Simulation summary

DFT (r2SCAN) run on Mg10ZnIn6 (P-31m) finished: colour parameter L* = 93, a* coordinate in CIELAB color space = 1, colour coordinate b* = 0.00, CIELAB chroma = 1
DFT (r2SCAN) run on Ba2AuSn2 (C2/m) finished: colour parameter L* = 73, a* coordinate in CIELAB color space = -3, colour coordinate b* = 4, CIELAB chroma = 5
DFT (r2SCAN) run on Ca5(PO4)3 (P63/m) finished: colour parameter L* = 35, a* coordinate in CIELAB color space = 2, colour coordinate b* = -14, CIELAB chroma = 14
DFT (r2SCAN) run on LaZnSi2 (I4_1/amd) finished: colour parameter L* = 80, a* coordinate in CIELAB color space = 3, colour coordinate b* = 3, CIELAB chroma = 4